First-principles data

crystal	symmetry	system	method	remark	result
trigonal Mn$_{2}$STe	P3m1	-	DFT-PBEsol	not the ground state	formation energy from the elements 0.0 eV per atom
trigonal Ti$_{3}$Mo$_{3}$Al$_{2}$C$_{4}$	P3m1	external pressure of 2.5 GPa	DFT-r2SCAN	-	lattice parameter a 3.019 Å; c lattice constant 18.59 Å; density 6.038 g/cm³; mean distance to the closest neighbouring atom 2.213 Å; distance from carbon to the closest atom in its first coordination shell 2.067 Å; maximum distance from C to its first-shell neighbors 2.212 Å